First-principles data

Q: What does r2SCAN give for the (123) surface of SrOs3RhB4 (space group I-4)?
A: The surface energy σ is 1.9 J/m².

Task: estimate the r2SCAN result for the (100) face of nickel silicide (Ni5Si3) (space group Amm2, No. 38) (no spin).
Answer: surface energy σ 1.5 J/m²

Q: What does r2SCAN give for HfTaZnGa4Si(001) surface (space group Pmm2, No. 25)?
A: The surface energy σ is 1.4 J/m².

Task: estimate the r2SCAN result for the (001) surface of MgAl4Te7 (space group P1).
Answer: surface energy σ 0.4 J/m²

Q: What does r2SCAN give for the (111) surface of Sc3ZrAu4 (space group Im-3m)?
A: The surface energy σ is 1.4 J/m².

Task: estimate the r2SCAN result for O3-NaTiO2(10-17) surface.
Answer: surface energy σ 1.0 J/m²

Task: estimate the r2SCAN+rVV10 result for the (110) face of thallium samarium chloride (Tl2SmCl5) (space group Pnma, No. 62).
Answer: surface energy σ 0.3 J/m²

Q: What does r2SCAN+U give for FeSn2SbO8(100) surface (space group Immm, No. 71)?
A: The surface energy σ is 1.2 J/m².